Computed values

| Compound | Space group | System | Functional | Remark | Result |
|---|---|---|---|---|---|
| Zr2Ti3Si4 | P21/c | - | PET-OMAD-S (machine-learned potential) | without LO-TO splitting | highest optical phonon frequency at Γ 447 cm-1 |
| orthorhombic perovskite VCaO3 | - | at 8 GPa | r²SCAN | - | maximum distance from Ca to its first-shell neighbors 2.584 angstrom; relative volume change -3.618 % |